An Al dopant on a Hf site in monoclinic HfO2 (charge 0, spin 1/2, about C1 symmetry, nucleus: O with 3 Hf at 2.03 to 2.16 Å, 2.94 Å from the atom with the most spin) was studied in r²SCAN on HSE06 geometries (remark: a lower, rearranged state exists; in a test radical the isotropic part was over 25% off the all-electron value), where its isotropic ¹⁷O hyperfine constant A_iso equals -5.36 MHz and its anisotropic ¹⁷O hyperfine coupling constant b (A∥ = a + 2b) equals -5.46 MHz.

Within rev-vdW-DF2, adsorbed Al(CH3O) on Al-terminated Al3Ta(110) (remark: this method missed its lab check) is found to have a formation energy (reference phases: Al(s), CH4(g), H2O(g), H2(g)) of 0.12 eV.

A C atom (in C5H9N2, which has no bond to the surface; bonded to 3 H and N; one of 2 alike) of reacted 1,3-dimethylimidazol-2-ylidene (turned into C5H9N2 (with H from the slab, with no bond to the surface)) on amorphous SiO2 with a surface OH density of 4.1 nm⁻² (surface coverage 0.69 nm⁻²) was studied in r²SCAN+rVV10 (remark: one small patch, and a learned potential made the glass; the surface is metastable, as it has a lower form; other products may be lower), where its internuclear distance of the carbon-hydrogen bond equals 1.09 Å, its internuclear distance of the carbon-nitrogen bond equals 1.46 Å and its z − z(top heavy atom of the adsorbate-free surface) equals -1.5 Å.

Within ωB97M-V//ωB97X-D3(BJ), the gas-phase dissociative ionization e⁻ + WH4 → WH3⁺ (rearranged) + H + 2 e⁻ (remark: not checked against measurements; a ground state's spin is unsure) is found to have an E_th (thermochemical, 0 K) of 11.57 eV.